DFT results

r2SCAN ΔSCF on r2SCAN+rVV10 geometries gives a C atom (in a molecule with no bond to the surface; bonded to O and Co; one of 6 alike) of intact adsorbed dicobalt hexacarbonyl tert-butylacetylene on OH-terminated α-cristobalite SiO2(101) bearing 4.9 single Si–OH groups per square nanometer (adsorbate coverage of 0.61 per nm²) (remark: its lab check passed, but had no case like this; less sure, as electrons probably drifted into a level that the hole pulls down) a C 1s binding energy (referenced to the vacuum level of the adsorbate-free surface, calibrated to one measured line) of 292.86 eV.

PBEsol ΔSCF on r2SCAN+rVV10 geometries gives a C atom (in C7H10NZr; bonded to 2 H, N and Zr) of the adsorbed product of the step O-Zr(C5H5)(NMe2)2* → O-Zr(C5H5)(NMeCH2)* + HNMe2 (earlier: ZrCp(NMe2)3 binds at O-H and loses NMe2 as HNMe2) on hydroxylated monoclinic ZrO2(-111), with 4.5 bridging OH per nm² (coverage 0.75 per nm²) (remark: its lab check passed, but had no case like this; the product may have lower forms) a C 1s binding energy (referenced to the vacuum level of the adsorbate-free surface, calibrated to one measured line) of 288.15 eV.

PBEsol ΔSCF on r2SCAN+rVV10 geometries predicts that a C atom (bonded to H and 2 C, and to W of the surface) of intact adsorbed ZrCp(NMe2)3 on clean W(110) surface (adsorbate coverage of 0.88 per nm²) (remark: its lab check passed, but had no case like this; partly dissociated, with a bond stretched by over 18%) has a C 1s core-level binding energy relative to E_F (calibrated against one experimental peak) of 284.07 eV.

HSE06 ΔSCF on r2SCAN+rVV10 geometries predicts that a C atom (bonded to 3 H and N; one of 4 alike) of intact adsorbed SiH2(NMe2)2 on hydroxylated monoclinic HfO2(-111), with 2.3 terminal OH and 2.3 bridging OH per nm² (coverage 0.76 per nm²) (remark: its lab check passed, but had no case like this; a bond of the surface opens) has a C 1s binding energy (referenced to the vacuum level of the adsorbate-free surface, calibrated to one measured line) of 290.50 eV.

PBEsol ΔSCF on r2SCAN+rVV10 geometries gives a C atom (bonded to 3 H and C; 3.3 Å above the adsorbate-free surface's top heavy atom) of intact adsorbed acetylacetone (enol) on Al2O3(1-102) (α phase, hydroxylated, terminal OH: 4.1 nm⁻², bridging OH: 4.1 nm⁻²) (adsorbate coverage of 0.82 per nm²) (remark: at best metastable, as a reacted form is lower) a C 1s binding energy (referenced to the vacuum level of the adsorbate-free surface, calibrated to one measured line) of 290.84 eV.

r2SCAN ΔSCF on r2SCAN+rVV10 geometries gives a C atom (bonded to 2 H and 2 F) of intact adsorbed CH2F2 on clean (100)-oriented TiN surface (adsorbate coverage of 0.86 per nm²) (remark: its lab check passed, but had no case like this; the hole is probably overscreened in this small cell) a C 1s core-level binding energy relative to E_F (calibrated against one experimental peak) of 290.96 eV.

PBEsol ΔSCF on r2SCAN+rVV10 geometries gives a C atom (in C12H33HfN4; bonded to 3 H and N; C-N 1.48 Å) of reacted Hf(NEtMe)4 (turned into C12H33HfN4 (with H from the slab, on O)) on β-Si3N4 (0001) facet functionalized with OH at 6.0/nm² and NH at 6.0/nm² (adsorbate coverage of 0.67 per nm²) (remark: its lab check passed, but had no case like this; the surface is metastable, as it has a lower form; other products may be lower) a C 1s binding energy (referenced to the vacuum level of the adsorbate-free surface, calibrated to one measured line) of 291.58 eV.

PBEsol ΔSCF on r2SCAN+rVV10 geometries predicts that a C atom (bonded to O and 2 C; one of 2 alike) of intact adsorbed Ru(acac)3 on clean Mo(110) surface (adsorbate coverage of 0.65 per nm²) (remark: its lab check passed, but had no case like this; partly dissociated, with a bond stretched by over 18%; at best metastable, as a reacted form is lower; a charge-transfer final state, so the main line may lie higher) has a C 1s core-level binding energy relative to E_F (calibrated against one experimental peak) of 285.99 eV.

r2SCAN ΔSCF on r2SCAN+rVV10 geometries gives a C atom (bonded to 3 H and C; one of 6 alike) of intact adsorbed SiH2(NHtBu)2 on bare, unpassivated (001) surface of the C54 polymorph of TiSi2 (adsorbate coverage of 0.64 per nm²) (remark: its lab check passed, but had no case like this; the thin slab distorts; the surface is metastable, as it has a lower form; at best metastable, as a reacted form is lower; the hole is probably overscreened in this small cell) a C 1s core-level binding energy relative to E_F (calibrated against one experimental peak) of 285.45 eV.